Computed values

1. IrGe(001) slab (Pnma, #62), Ge termination above Ir: r2SCAN outward shift δz of outer Ge atoms with respect to mid-slab -0.23 Å
2. Pd8Ge(100) slab (I4/mmm, #139), a half layer of Pd2Ge termination above 3 Pd: r2SCAN outward shift δz of outer Pd atoms with respect to mid-slab -0.09 Å, outward shift δz of outer Ge atoms with respect to mid-slab -0.38 Å
3. TiNiSi-type LaPtSn(001) slab, PtSn termination above La: r2SCAN outward shift δz of outer Pt atoms with respect to mid-slab -0.45 Å, outward shift δz of outer Sn atoms with respect to mid-slab 0.06 Å
4. tellurium(11-20) slab (R-3, #148), Te termination above Te and Te: r2SCAN+rVV10 outward shift δz of outer Te atoms with respect to mid-slab -0.07 Å
5. K3BAs2(110) slab (C2/c, #15), As termination above K: r2SCAN+rVV10 outward shift δz of outer As atoms with respect to mid-slab -0.22 Å
6. meyerhofferite (CaB3O3(OH)5·H2O), (010) surface, H (out of O2H) termination above H, 2 O (out of O2H) and H: r2SCAN+rVV10 outward shift δz of outer H atoms with respect to mid-slab -0.04 Å
7. Ca2In9Ga (P4/mmm), (001) surface, ending in half a plane of InGa over 2 In: r2SCAN outward shift δz of outer In atoms with respect to mid-slab 0.18 Å, outward shift δz of outer Ga atoms with respect to mid-slab -0.69 Å
8. Zn5TeSe4(100) slab (I-4m2, #119), Zn5TeSe4 termination above Zn5TeSe4: r2SCAN outward shift δz of outer Te atoms with respect to mid-slab 0.34 Å, outward shift δz of outer Se atoms with respect to mid-slab 0.10 Å
9. rubidium closo-dodecaborate(331) slab (Fm-3, #202), H (out of BH) termination above H (out of BH2), BH (out of B2H), H (out of BH), B (out of BH), B (out of B2H), B, RbH, BH (out of BH2), BH, B (out of BH) and BH2: r2SCAN outward shift δz of outer H atoms with respect to mid-slab -0.04 Å
10. Bi6WO12(14-50) slab (R-3, #148), 2 Bi (out of Bi6WO4) termination above 2 O, 2 O, Bi4WO4 (out of Bi6WO4) and 2 O: r2SCAN outward shift δz of outer Bi atoms with respect to mid-slab -0.15 Å
11. Li(O2)4(010) slab (P2/m, #10), a half layer of O termination above 2 O and LiO2: r2SCAN+rVV10 outward shift δz of outer O atoms with respect to mid-slab -0.10 Å
12. Sc3C4(100) slab (P4/mnc, #128), Sc (out of Sc3C3) termination above C (out of ScC3), 2 Sc, ScC2 (out of ScC3), 2 C, Sc2C3 (out of Sc3C3), Sc3C4 and Sc3C3: r2SCAN outward shift δz of outer Sc atoms with respect to mid-slab -0.21 Å
13. MnAu2(110) slab (I4/mmm, #139), MnAu2 termination above MnAu2: r2SCAN outward shift δz of outer Au atoms with respect to mid-slab 0.02 Å, outward shift δz of outer Mn atoms with respect to mid-slab -0.01 Å
14. sodium cyanide phase III(101) slab, CN termination above Na: r2SCAN outward shift δz of outer N atoms with respect to mid-slab -0.14 Å, outward shift δz of outer C atoms with respect to mid-slab -0.13 Å
15. β′-Mg9Si5(10-10) slab, a half layer of Si termination above 3 Mg: r2SCAN outward shift δz of outer Si atoms with respect to mid-slab -0.14 Å
16. SrGaSbO(10-10) slab (P63mc, #186), a half layer of Ga2O2 termination above SrSb: r2SCAN outward shift δz of outer Ga atoms with respect to mid-slab -0.63 Å, outward shift δz of outer O atoms with respect to mid-slab -0.61 Å
17. cubic La2O3 (Ia-3), (201) surface, ending in La over La and 2 O: r2SCAN outward shift δz of outer La atoms with respect to mid-slab -0.15 Å
18. SrNi(CN)4·5H2O(010) slab (C2/m, #12), 2 H termination above 2 H and 2 N: r2SCAN+rVV10 outward shift δz of outer H atoms with respect to mid-slab -0.53 Å
19. PtSnS (Pca21), (100) surface, ending in SnS over Pt: r2SCAN outward shift δz of outer Sn atoms with respect to mid-slab -0.17 Å, outward shift δz of outer S atoms with respect to mid-slab -0.04 Å
20. Ruddlesden-Popper distrontium titanate(110) slab, a half layer of O termination above Sr2TiO2: r2SCAN outward shift δz of outer O atoms with respect to mid-slab -0.28 Å
21. Bi2Nb3S6(10-10) slab (P63/mcm, #193), a half layer of NbS2 termination above BiNbS2: r2SCAN outward shift δz of outer S atoms with respect to mid-slab -0.17 Å, outward shift δz of outer Nb atoms with respect to mid-slab -0.33 Å
22. barium pyroselenite(010) slab (P21/c, #14), O termination above Ba: r2SCAN outward shift δz of outer O atoms with respect to mid-slab 0.28 Å
23. Ba2YAg5S6(010) slab (C2/m, #12), Ba2YAg5S6 termination above Ba2YAg5S6: r2SCAN outward shift δz of outer Ba atoms with respect to mid-slab -0.10 Å, outward shift δz of outer Y atoms with respect to mid-slab -0.49 Å
24. CdBeTe2(110) slab (I-42d, #122), Te termination above CdBe: r2SCAN+rVV10 outward shift δz of outer Te atoms with respect to mid-slab 0.18 Å
25. LaRu2Ge2(101) slab (I4/mmm, #139), a half layer of La termination above Ru: r2SCAN outward shift δz of outer La atoms with respect to mid-slab -0.32 Å
26. CaIrZn2 (Cmcm), (001) surface, ending in Zn over CaIr: r2SCAN outward shift δz of outer Zn atoms with respect to mid-slab -0.11 Å
27. CdSiN2(110) slab (Pna21, #33), CdN termination above Cd: r2SCAN outward shift δz of outer Cd atoms with respect to mid-slab 0.17 Å, outward shift δz of outer N atoms with respect to mid-slab 0.10 Å
28. SrAgTeF (P4/nmm), (101) surface, ending in Sr over AgF: r2SCAN outward shift δz of outer Sr atoms with respect to mid-slab -0.37 Å
29. Ba3ScBi3(100) slab (P21/c, #14), BaBi termination above Ba: r2SCAN+rVV10 outward shift δz of outer Bi atoms with respect to mid-slab -0.11 Å, outward shift δz of outer Ba atoms with respect to mid-slab -0.20 Å
30. Sr5Nb5O17 (Pnnm), (010) surface, ending in O over Sr: r2SCAN outward shift δz of outer O atoms with respect to mid-slab -0.06 Å
31. TiGe2O6(100) slab (C2/c, #15), a half layer of O termination above Ge, a half layer of O and O: r2SCAN outward shift δz of outer O atoms with respect to mid-slab 0.00 Å
32. B1 lead monoselenide(111) slab, a half layer of Pb termination above Se: r2SCAN+rVV10 outward shift δz of outer Pb atoms with respect to mid-slab -0.36 Å